Simulation summary

We ran r²SCAN on Cu6TaVS8 (P-4m2) and found that its electron Fröhlich coupling constant is 0.184, its polaronic binding energy of a conduction electron is 8.2 meV, its electron polaron mass is 1.8 m_0, its hole polaron coupling constant (Froehlich alpha) is 0.135, its hole polaron binding energy is 6.0 meV and its hole-polaron mass m$_{pol}$ is 0.91 m_0.